Computed values

AgCuZnSnTe4 (space group I-4); Boltzmann equation in the hybrid HSE06; coherence (tunnelling) conductivity normalised to total κL at 300 K (HSE06 + BTE): 2.32 %; mean fractional phonon linewidth ⟨Γ/ω⟩ at T = 300 K from HSE06: 2.1 %
ordered Cd0.75Zn0.25S (space group P-43m); HSEsol (remark: without LO-TO splitting); highest-frequency Γ mode without LO–TO splitting: 307 cm^-1
Mg2BiO4 (space group C2/m); HSE06; calculated minimum direct band gap: 1.50 eV; calculated Eg^SOC: 0.55 eV
GaCd2CuTe4 (space group I-4); r2SCAN; heat of formation: -0.4 eV atom⁻¹
β-NiB4O7; r²SCAN+DMFT at 600 K with no U on the anions; DMFT solar absorptance of a 200 nm film: 0.0 %; α(633 nm) from DMFT: 0.0 per μm; DMFT-calculated reflectivity R at λ = 633 nm: 8 %; paramagnetic-phase gap from DMFT optics: 5.3 eV
P2Te2O9 (space group Cc); r2SCAN; heat of formation: -1.8 eV atom⁻¹; vs measured: formation enthalpy -2264.4 kJ/mol (298 K)
Pt2CuS4 (space group P2/m), temperature: 300, mass of: Cu, mass: 200.0; Boltzmann equation in r²SCAN, with Cu's mass set to 200; share of κ_lat due to interband phonon tunnelling at 300 K (r2SCAN, Boltzmann equation, mass substitution on one element): 2.99 %; 4-phonon to total scattering rate ratio τ_4ph⁻¹/τ_tot⁻¹ for heat-carrying modes with one element's mass rescaled (phonon BTE, r2SCAN, 300 K): 8.8 %; phonon mean free path at 50% cumulative lattice thermal conductivity at 300 K (BTE, r2SCAN, one element's mass changed): 80.9 nm; BTE-calculated LTC along the a axis at 300 K using r2SCAN with one element assigned a different mass: 5.57 W/m·K; b-direction κph at 300 K from the Peierls–Boltzmann equation at the r²SCAN level, with one element assigned a different atomic mass: 4.77 W/m·K; lattice thermal conductivity along the c axis at 300 K (BTE, r2SCAN, one element's mass modified): 4.20 W/m·K
Ga2Ni3Zr (space group P63/mmc), (10-12)-oriented surface; r2SCAN; workfunction: 4.1 eV